SrTlAsS<sub>4</sub> (space group P2<sub>1</sub>/m)
functional: r2SCAN+rVV10
atomic volume: 26.3 Å³ per atom